At the r²SCAN+rVV10 level, Ni<sub>5</sub>GeGa (P4/mmm, no. 123) shows a DOS near E<sub>F</sub> (about ±0.2 eV) of 0.889 states/eV per atom. According to TPSS, Sn<sub>2</sub>CSi<sub>5</sub> (P-42m, no. 111) has a DOS near E<sub>F</sub> (about ±0.2 eV) of 0.321 states/eV per atom. According to rVV10, Sb<sub>4</sub>Te<sub>3</sub> (R-3m, no. 166) (1.5 GPa) has a DOS near E<sub>F</sub> (about ±0.2 eV) of 0.080 states/eV per atom. According to optB88-vdW, Ca3Cd2Al (P4/mmm) has a DOS near E<sub>F</sub> (about ±0.2 eV) of 0.561 states/eV per atom.